Calculated properties

Within HSE06 on r²SCAN+rVV10 geometries, wurtzite BeO doped with 16.7% Mg on the cation sites (fully relaxed, single Be₄₀Mg₈O₄₈ SQS) (remark: this method missed its lab check) is found to have a calculated electronic band gap (counting any defect levels) of 8.17 eV.
Within HSE06 on r²SCAN geometries, a Ga atom (bonded to 4 O; 3.73 Å from the defect) at an O vacancy (charge +2; the missing O was bonded to 1 In, 2 Ga and 1 Zn; nearest metals Ga at 1.9 Å, Zn at 2.2 Å, In at 2.3 Å, Ga at 2.4 Å and Ga at 3.5 Å) in amorphous In-Ga-Zn-O (In:Ga:Zn = 1:4:1) (remark: such values missed their lab check; a learned potential made the glass; includes a lasting rearrangement of the glass) is found to have a ⁷¹Ga quadrupole coupling constant (C_Q) of -19.8 MHz.
Within r²SCAN+rVV10, the reaction F(g) → F(surface) on bare Rh(111) following fluorine adsorption, 8.0 × 10¹⁴ cm⁻² F added (0.75 nm^2 surface supercell) (remark: this method missed its lab check; r2SCAN+rVV10's magnetism here may be an artefact) is found to have an average reaction energy from zero to this coverage of -3.58 eV.
the transition state of the gas-phase protolysis SiF4 + HN(CH3)2 → SiF3N(CH3)2 + HF (singlet path) was studied in ωB97X-D3(BJ), where its abs(ν_imag) equals 660 cm-1 and its overall charge on the first reactant's atoms by Hirshfeld (stockholder) partitioning equals -0.26 e.
Within r²SCAN-D4//ωB97X-D3(BJ), the gas-phase ion-pair formation e⁻ + Ni(CO)(PH3) → Ni(PH3)⁻ (as loosely held pieces) + CO⁺ + e⁻ (remark: not checked against measurements; the double hybrid and the other functionals disagree; another form is lower in this method) is found to have a thermochemical reaction threshold ΔE(0 K) of 16.31 eV.
Within r²SCAN+rVV10, perovskite SrZrO3 with 1 Sc for Zr and 1 interstitial H in 8 formula units (lowest arrangement found, stress-free, space group P1) (remark: not checked against measurements) is found to have an O-projected weight of the valence band edge of 0.94, a Zr-projected weight of the conduction band edge of 0.85, an O-projected weight of the conduction band edge of 0.07 and a Sr-projected weight of the conduction band edge of 0.07.
Re/1H-NbS₂ monolayer with one upper-face S monovacancy (one Re atom, no substrate) (adatom binding site reached from the lower side) was studied in rev-vdW-DF2 (remark: the same calculation in r2SCAN+rVV10 missed its lab check), where its height above the mid-plane of the sheet equals -1.90 Å.
Within LAK on r²SCAN geometries, a Ga atom (with a share of the trapped electrons; neighbours O at 1.89, 1.92 and 1.94 Å; nearest metal In at 2.60 Å; 1.66 Å from the defect) at an O vacancy with one H 2.1 Å away (charge -1; as H on metal; the missing O was bonded to 3 Ga; the metals nearest to the vacant site are Ga at 1.7 Å, In at 1.7 Å, Ga at 2.7 Å, Ga at 3.3 Å and Ga at 3.4 Å) in amorphous InGaO_x (In/Ga = 1/1) (remark: such values missed their lab check; a learned potential made the glass; metals trap two of the electrons, and in HSE06 such forms are almost never as stable as charge +1; includes a lasting rearrangement of the glass) is found to have a ⁷¹Ga quadrupole coupling constant (C_Q) of -27.1 MHz and a η (EFG) of 0.45.
Nb_Ni in NiSi in Pnma was studied in r²SCAN (remark: not checked against measurements), where its dissolution energy of Nb with elemental bulk Nb and Ni as reference states equals 1.93 eV.
Within HISS, a single O vacancy near where Al₂O₃ meets the Ga-terminated (001) face of GaAs (0.1 Å into the amorphous Al2O3 from interface 1, the upper cation-terminated (001) face of GaAs against Al2O3) (remark: one site in one model; includes a wider rearrangement of the stack; a lower structure may be missing; the same calculation in HSE06 missed its lab check) is found to have a thermodynamic charge-state transition energy (+2/0) from the valence band top of GaAs of 1.48 eV.
SiC in P6₃mc (6H structure, tensile strain applied along [101̄0], other strain components free to relax) was studied in RPBE (remark: the same calculation in r2SCAN missed its lab check), where its ideal tensile strength σ_ideal at the first Cauchy stress maximum equals 46.9 GPa.
Within HSE06 on r²SCAN geometries, an O atom (bonded to 1 In and 4 Zn; 2.44 Å from the defect) at interstitial H (charge +1; as a hydroxyl; nearest metals Zn at 2.4 Å, Zn at 2.5 Å, Zn at 2.6 Å, Zn at 2.7 Å and In at 2.7 Å) in amorphous In-Zn oxide (In:Zn = 1:2) (remark: such values missed their lab check; a learned potential made the glass) is found to have an electric quadrupole coupling constant C_Q of the O-17 nucleus of 2.59 MHz.
Within r²SCAN, cleavage on the (10-11) plane of TiB₂ in P6/mmm (isotypic with AlB₂, fracture between layers 1.36 Å apart, B exposed on both fracture faces) is found to have a rigid-body separation energy E_sep at a crack opening of 1.05 Å of 4.729 J/m2, a rigid-body separation energy E_sep at a crack opening of 1.4 Å of 5.838 J/m2, a rigid-body separation energy E_sep at a crack opening of 1.9 Å of 6.568 J/m2, a rigid-body separation energy E_sep at a crack opening of 2.6 Å of 6.862 J/m2, a rigid-body separation energy E_sep at a crack opening of 3.6 Å of 6.980 J/m2 and a rigid separation energy in the large-separation limit of 7.012 J/m2.
Within rev-vdW-DF2//r²SCAN+rVV10, the etch step (*Si)2SiCl2 + Cl(g) → (*Si)SiCl3 + *Si• (Cl• breaking the Si-Si back bond; once the site has reacted with 1 Cl2) on Si(111) with a full layer of Cl, one on each top Si atom (1.15 nm^2 surface supercell) (remark: r2SCAN+rVV10 missed its lab check on barriers; an adsorbed atom starts beneath the surface; includes the strain of a crowded layer; its electronic state is in doubt; other bonds change too; semilocal DFT tends to lower or remove radicals' barriers) is found to have an activation barrier in the reverse direction of 2.22 eV.
Within DD-r²SCAN, the C_Si-Hᵢ associate in zinc-blende Si₀.₅Ge₀.₅ (ordered alloy, total magnetic moment 0 μB for q = +1 and 1 μB for q = 0) (remark: the same atoms are lower as another defect; other motions may carry the capture; such barriers missed their lab check, and real ones can be far lower) is found to have a Marcus electron-capture barrier, q = +1 of 2.00 eV.
A surface N atom (bonded to H and 3 Ga; level with the adsorbate-free surface's top heavy atom) beside reacted HCl (split into Cl (on Ga) and H (on N)) on bare, unpassivated (101̄0) GaN (adsorption density 1.01 nm⁻²) was studied in HSE06 ΔSCF on r²SCAN+rVV10 geometries (remark: its lab check passed, but had no case like this; other products may be lower), where its N 1s binding energy (referenced to the vacuum level of the adsorbate-free surface, calibrated to one measured line) equals 402.68 eV and its N 1s CLS relative to the substrate component equals 0.90 eV.
Ni_B in BN in F4̄3m (total magnetization (μB): 3 for q = 0, 2 for q = -1) was studied in r²SCAN (remark: such values missed their lab check), where its emission bandwidth at 0 K for electron capture by a center of charge 0 equals 0.49 eV and its PL band width W(0 K) for hole capture by the -1 state equals 0.48 eV.
Within rev-vdW-DF2, N₂O adsorbed on Mo(110) with an Cl precoverage of 8.9 nm⁻² (cell cross-section 1.12 nm^2) (remark: a rough estimate, and no saddle) is found to have a ΔE_pen of the molecule through the layer, relative to the free gas-phase molecule of 0.46 eV.
Within RPBE+D4, Ru diffusion along the coincidence interface of Cu(111) with two sheets of graphene (near-coincidence match of 12:13 surface cells, in-plane rotation 16.1°, misfit accommodated by straining graphene -1.5% and -1.5%) (remark: the same calculation in r2SCAN missed its lab check; an idealized interface) is found to have an E(substitutional Ru) − E(most stable Ru state there) of 0.00 eV and an energy of the Ru–vacancy pair on the Cu lattice sites above the Ru ground-state configuration there of 1.08 eV.
Within r²SCAN, an interstitial O2 molecule in amorphous In-Zn oxide (In:Zn = 2:1) (Fermi level at the conduction band minimum, against O2 gas) (remark: a learned potential made the glass; not checked against measurements, and a related check on crystals missed; without dispersion) is found to have a standard deviation of the formation energy across sites adjacent to voids in charge state 0 of 0.29 eV.
Within PBEsol ΔSCF on r²SCAN+rVV10 geometries, a C atom (bonded to H and 2 C, and to O of the surface) of intact adsorbed CpH on 0.25 ML O(fcc)/Ir(111)-(2×2) (adsorption density 0.98 nm⁻²) (remark: not checked against measurements; a bond of the surface opens) is found to have a core-level C 1s binding-energy shift (relative to C bonded to H and 2 C in gaseous CpH, 1.35 and 1.50 Å from its heavy neighbours, after adding the adsorbate-free surface's work function) of 1.01 eV.
the elementary step RuOF₄* → RuOF₃* + F* on NH-covered Ru(0001) with 7.9 preadsorbed NH per nm² (cell cross-section 1.02 nm^2) was studied in harmonic transition-state theory on r²SCAN+rVV10//rev-vdW-DF2 (remark: the same calculation in rev-vdW-DF2 missed its lab check on clean surfaces' barriers; the barrier may be too high, as the path starts above the reactants' lowest state; the layer rearranges into a higher form than its reference, and a lower one may exist; may be too fast, as any rise to the separated fragments isn't counted), where its log10 of the reactive sticking probability at 300 °C, assuming no blocking by the layer equals 0.0.
Sb_Hf in zircon-type HfSiO₄ (total magnetization (μB): 1 for q = -2, 0 for q = -3) was studied in HISS (remark: one charge is never the lowest (negative U); a lower electronic state was found; such values missed their lab check), where its reorganisation energy λ for q = -2, starting at the q = -3 equilibrium geometry equals 2.99 eV and its reorganisation energy λ for q = -3, starting at the q = -2 equilibrium geometry equals 1.63 eV.
I-doped InGaZnO₄ (R3m, 2.78% of O sites substituted, 1.4×10²¹ cm⁻³) (layered crystal, Ga and Zn never sharing a layer, neutral dopant supercell, site bonded to 1 Ga and 3 Zn, cell not relaxed after doping (undoped r2SCAN lattice), no spin-orbit) was studied in HSE06 on r²SCAN geometries (remark: not checked against measurements), where its Fermi level position with respect to the conduction band edge (EF − Ec) equals 1.373 eV.
Within r²SCAN+rVV10//rev-vdW-DF2, SiHCl₃ on the Si-precovered (16.9 atoms nm⁻²), Si-terminated tetragonal MoSi₂(112) surface (cell cross-section 1.24 nm^2) (remark: the same calculation in rev-vdW-DF2 missed its lab check on clean surfaces; the surface itself rearranges; the layer rearranges into a lower form than its reference; the layer has a lower arrangement that the search missed) is found to have an adsorption energy ΔE_ads (exothermic negative) of -0.47 eV and a shift in adsorption energy vs. the clean surface (positive if weaker) of -0.06 eV.
Within LAK on r²SCAN geometries, an O atom (bonded to 2 Ga and 1 Zn; 2.87 Å from the defect) at an O vacancy with one H 3.4 Å away (charge +1; as H on metal; the missing O was bonded to 2 Ga and 1 Zn; the metals nearest to the vacant site are Ga at 1.7 Å, Ga at 2.0 Å, Zn at 2.1 Å, Ga at 3.3 Å and Zn at 3.4 Å) in amorphous GaZnO_x (Ga/Zn = 2/1) (remark: such values missed their lab check; a learned potential made the glass) is found to have an electric quadrupole coupling constant C_Q of the O-17 nucleus of 5.16 MHz.
Within r²SCAN, a Zn atom (bonded to 4 O at 1.91 to 2.02 Å) in amorphous In-Zn oxide (In:Zn = 1:3) (defect-free, quenched sample 7) (remark: such values missed their lab check; a learned potential made the glass) is found to have a nuclear quadrupole coupling constant C_Q of ⁶⁷Zn of -14.4 MHz and a η (EFG) of 0.77.
gaseous Si(OH)(OMe)3 (name: hydroxytrimethoxysilane) was studied in CCSD(T)//ωB97X-D3(BJ) (remark: not checked against measurements), where its first vertical ionization energy equals 10.78 eV and its IE_ad equals 9.88 eV.
A Ga atom (bonded to 5 O; 3.02 Å from the defect) at interstitial H (charge +1; as a hydroxyl; nearest metals Ga at 2.2 Å, Ga at 2.5 Å, In at 2.6 Å, Ga at 2.8 Å and Ga at 3.0 Å) in amorphous InGaO_x (In/Ga = 1/5) was studied in LAK on r²SCAN geometries (remark: such values missed their lab check; a learned potential made the glass), where its ⁷¹Ga quadrupole coupling constant (C_Q) equals -13.8 MHz.
Within rev-vdW-DF2, an ordered monolayer of the sulfonic acid C6H6O3S (R-SO3H → RSO3* + ½ H2, R = phenyl) on (111) face of bare aluminum (remark: not checked against measurements; a thicker slab binds a little more weakly; a small difference, which magnifies errors) is found to have a grafting energy per additional molecule between grafting densities of 3.63 and 4.15 nm⁻² (negative = favourable) of -2.3 eV and a grafting energy per additional molecule between grafting densities of 4.15 and 4.84 nm⁻² (negative = favourable) of -2.2 eV.
Within binary-encounter-Bethe (BEB) theory on G0W0 levels//ωB97X-D3(BJ), gaseous TiCl(OMe)2 (name: chlorodimethoxotitanium) (remark: not checked against measurements) is found to have a total EI cross section (50 eV) of 15.7 Å², a total EI cross section (70 eV) of 16.8 Å², a total EI cross section (100 eV) of 16.6 Å², a total EI cross section (200 eV) of 13.5 Å², a total EI cross section (500 eV) of 8.12 Å² and a total EI cross section (1000 eV) of 4.96 Å².
Within PBE0-D3(BJ)//ωB97X-D3(BJ), an intermediate species in the vapor-phase reaction between Pt(CH₃)₂(CO)₂ and Si₂H₆ that yields Pt(SiH₃)(CH₃)(CO)₂ and SiH₃CH₃ (singlet, Pt–C not yet broken, Pt–Si already formed, no other reacting bond present) (remark: not checked against measurements) is found to have a ΔH_298 with respect to the isolated reactants of -15.9 kJ/mol.